Computed values

At the DFT (PBEsol) level, TaNbCN (Pm) (-1% biaxial strain in the (001) plane) shows a longest distance from Nb to its first shell of neighbours of 2.241 Å and a strain normal to the (001) plane of 0.606 %.
At the DFT (r2SCAN) level, Pt<sub>2</sub>MoNb (Pm) (under biaxial strain of -2% in the (001) plane) shows a longest distance from Nb to its first shell of neighbours of 3.052 Å and a strain normal to the (001) plane of 3.652 %.
At the DFT (PBEsol) level, NbV<sub>2</sub>RuO<sub>8</sub> (Cm) (ε_[001] = +0.75%, uniaxial) shows a longest distance from Nb to its first shell of neighbours of 2.249 Å and a mean transverse strain of -0.204 %.
At the DFT (r2SCAN) level, WNbAs2P2 (Cm, #8) (+3% uniaxial strain along [001]) shows a longest distance from Nb to its first shell of neighbours of 3.282 Å and a mean transverse strain of -0.938 %.
According to DFT (r2SCAN), Nb4AsP3 (C2) (+0.8% biaxial strain in the (001) plane) has a longest distance from Nb to its first shell of neighbours of 2.604 Å and a strain normal to the (001) plane of -0.340 %.
At the DFT (PBE) level, YNbPtZn (Pm) (-1% biaxial strain in the (001) plane) shows a longest distance from Nb to its first shell of neighbours of 3.377 Å and a strain normal to the (001) plane of 1.174 %.
At the DFT (PBEsol) level, Nb<sub>3</sub>TaN<sub>4</sub> (Pmm2) (under biaxial strain of -1% in the (001) plane) shows a longest distance from Nb to its first shell of neighbours of 2.197 Å and a strain normal to the (001) plane of 0.650 %.
At the DFT (PBEsol) level, TaNb<sub>3</sub>As<sub>2</sub>Bi<sub>2</sub> (Pmm2) (ε_[001] = +1.5%, uniaxial) shows a longest distance from Nb to its first shell of neighbours of 2.862 Å and a mean transverse strain of -0.442 %.
According to DFT (PBEsol), NbVO<sub>4</sub> (Cmmm) (ε_[100] = +1.2%, uniaxial) has a longest distance from Nb to its first shell of neighbours of 2.011 Å and a mean transverse strain of -0.235 %.
At the DFT (PBEsol) level, Li2TaNbO6 (Amm2) (-0.75% biaxial strain in the (100) plane) shows a longest distance from Nb to its first shell of neighbours of 1.976 Å and a strain normal to the (100) plane of 0.388 %.
At the DFT (PBEsol) level, Ga<sub>2</sub>NbScSb<sub>2</sub> (Amm2) (under biaxial strain of +1.6% in the (001) plane) shows a longest distance from Nb to its first shell of neighbours of 2.937 Å and a strain normal to the (001) plane of -1.244 %.
At the DFT (PBEsol) level, Nb<sub>7</sub>TaC<sub>8</sub> (P2/m) (under biaxial strain of -1% in the (001) plane) shows a longest distance from Nb to its first shell of neighbours of 2.222 Å and a strain normal to the (001) plane of 0.721 %.